Calculated properties

| compound | symmetry | case | method | remark | result |
|---|---|---|---|---|---|
| the first transition state in the aqueous cleavage of the Si-Ge bond of Si(GeH3)(OH)2-GeH3 (a cluster model of SiGe) by HF2⁻ | - | 4 further explicit waters, etchant at 1 mol/L, associative path; at this point: Si-F forms | B3LYP-D4/C-PCM | - | Si-Ge distance (bond to the leaving group) 2.397 Å; magnitude of the imaginary frequency 126 cm-1; Si-F distance (forming bond) 2.118 Å; angle between the forming bond and the bond to the leaving group 81 degrees |
| an uncharged 180° domain wall in an SnS-type monolayer of SnGeS2 (Ge and S above, Sn and S below) | - | started on a row with an upper metal, two walls per 10 cells | DFT (LDA) | not checked against measurements; the wall may be at a saddle, and functionals differ widely | wall energy (negative if stripes are preferred) 43.40 meV/Å; wall width (from the steepest gradient between rows) 6.7 Å; peak polar displacement between the walls as a share of the uniform layer's 1 |
| baddeleyite-type HfO2 | - | Nb atom occupying a Hf lattice site next to a Si atom occupying a Hf lattice site, charge -2, spin 1/2, about C1 symmetry, nucleus: O with 3 Hf at 2.07 to 2.15 Å, 6.22 Å from the atom with the most spin | DFT-HSE06 | may be spin-contaminated | net p spin on the atom (in its PAW sphere) -0.017 electrons |
| beta-Ga2O3 | C2/m | Ag on Ga's site, charge 0, spin 1, on the Ga site with 6 O at a mean 2.00 Å, about Cs symmetry | r2SCAN on HSE06 geometries | - | net spin on all the Ag atoms 0.81 electrons; net spin on all the Ga atoms 0.01 electrons; net spin on all the O atoms 1.18 electrons |
| elementary step CH3CH(CH3)OH* ⟶ CH3CH(CH3)O* + H* on a Rh(111) surface precovered with hexafluoroacetylacetonate at 1.3 nm⁻² | - | 1.57 nm² cell, hfac: hexafluoroacetylacetonate | rev-vdW-DF2 | this method missed its lab check on clean surfaces' barriers; the barrier may be too high, as the path starts above the reactants' lowest state; any barrier to entering the layer is left out | energy of the transition state relative to the gas-phase reactant -0.19 eV |
| F⁻/NH4⁺ etching of the Ge-H bond of the GeH2(SiH3)-H cluster (model for SiGe) in water | - | reactants plus 3 explicit H2O, preformed etchant complex conc. 1 M, direct non-adduct route | ωB97M-V/C-PCM//B3LYP-D4 | this method missed its lab check | Gibbs energy of the reactant complex relative to the separated reactants (25 °C) 46.7 kJ/mol; Gibbs energy of the transition state relative to the separated reactants (Ge-F forms, Ge-H breaks and H transfer, 25 °C) 147.5 kJ/mol; Gibbs energy of the product complex relative to the separated reactants (25 °C) 41.5 kJ/mol |
| initially bare TiN(100), after 5.6 exchanges per nm² of N for O | - | one impact of a neutral 25 eV Ar atom, along the surface normal, projectile path 1.02 Å from O at the top and 1.35 Å from Ti 0.2 Å down from the top, 0 K slab, depths from the highest atom of the host, negative above it | r2SCAN molecular dynamics | one trajectory, not a mean | kinetic energy of the projectile (at 38.5 fs) 2.54 eV; kinetic energy of the projectile (at 75.9 fs) 0.47 eV; kinetic energy of the projectile (at 126.4 fs) 2.91 eV; kinetic energy of the projectile (at 157.3 fs) 3.96 eV; kinetic energy of the projectile (at 171.3 fs) 4.10 eV; kinetic energy of the projectile (at 199.4 fs) 4.13 eV |
| a-Ga-Zn-O (Ga:Zn = 2:1) containing an F_i defect | - | site where it relaxes to a fluoride ion in the -1 charge state, F coordinated to Ga (1.89 Å) and Zn (2.16 Å), Fermi level at the CBM, relative to ½F2 | HISS | a learned potential made the glass; not checked against measurements; one site in one model | formation energy (charge -1) -3.84 eV |
| V_O + SH complex near the a-Al2O3/a-InGaZnO4 interface | - | within non-crystalline Al2O3, 0.6 Å from interface no. 1 | DFT-HSE06 | one site in one model; a lower structure may be missing; the passivant doesn't stay bonded at the defect; includes a wider rearrangement of the stack; its depth differs with its charge; not checked against measurements | binding energy (positive if bound) relative to a free SH radical (Fermi level at mid-gap of amorphous InGaZnO4) 0.51 eV |
| SiI3N(CH3)2(ads) → SiI2N(CH3)2(ads) + I(ads) on Si-terminated Mo5Si3(110) | - | - | optB88-vdW//rev-vdW-DF2 | the same calculation in rev-vdW-DF2 missed its lab check; no saddle was found on the path | energy of the proposed path's top above the adsorbed reactant 0.06 eV; energy of the proposed path's top relative to the gas-phase reactant -1.06 eV |
| Sc/Cl co-substituted polar orthorhombic ZrO2, Sc at 6.25% of the cation sublattice and Cl at 3.12% of the anion sublattice | - | zero stress, one Zr30Sc2O62Cl2 special quasirandom structure (SQS) | DFT (LDA) | not checked against measurements | mean optical permittivity 5.54 |
| oxidised Ge nitride surface cluster GeF3-NHGe(OH)3, first transition state of aqueous Ge-N bond cleavage by HF | - | 3 further explicit waters, etchant at 1 mol/L, associative path; at this point: Ge-O forms and H transfer | B3LYP-D4/C-PCM | - | Ge-N distance (bond to the leaving group) 1.776 Å; magnitude of the imaginary frequency 70 cm-1; Ge-O distance (forming bond) 3.210 Å; angle between the forming bond and the bond to the leaving group 80 degrees |
| cubic rocksalt (B1) ZnO doped with gallium on 4.17% of the cation sites, charge-balanced by vacancies on 2.08% of the cation sites | - | zero stress, one Zn45Ga2O48 special quasirandom structure (SQS) | DFT (LDA) | the same calculation in r2SCAN+rVV10 missed its lab check | energy relative to the wurtzite phase 183.9 meV per formula unit |
| Se-doped 3C-SiC (F-43m) with 3.12% of the C sites substituted (1.5×10²¹ cm⁻³) | - | periodically doped with neutral impurities, r2SCAN cell parameters from before doping, excluding SOC | LAK on r2SCAN geometries | not checked against measurements; the mass is rough, as the band is strongly mixed | band velocity relative to the undoped band's (corrected for the array's band folding, at the Fermi surface) 1.02 |
| thermal ALD of NiSi on Ni/Si-terminated NiSi(010) (axes b < a < c) from Ni(EtCp)2, then Si2Cl6, then H2 | - | doses: 10 Pa for 2 s then 100 Pa for 10 s then 100 Pa for 10 s, with 5 s purges | a mean-field microkinetic model on rev-vdW-DF2 (worse than guessing on published processes) | this model missed its lab check; growth from the precursor alone may be false; the model has no sink for the precursor's carbon, so any that stays limits growth; self-limited growth, with solid SiC favoured | net Ni growth per cycle (400 °C) 0.26 atoms/nm²; net Si growth per cycle (400 °C) 0.26 atoms/nm² |
| V_O–2F complex near the o-Hf0.5Zr0.5O2(100)/a-Al2O3 interface | - | within non-crystalline Al2O3, 0.0 Å from interface no. 1 | DFT-HSE06 | one site in one model; a lower structure may be missing; includes a wider rearrangement of the stack; not checked against measurements | binding energy (positive if bound) relative to 2 free F atoms (charge +2 before and after) 5.87 eV; binding energy (positive if bound) relative to 2 free F atoms (Fermi level at the VBM of orthorhombic Hf0.5Zr0.5O2) 5.87 eV |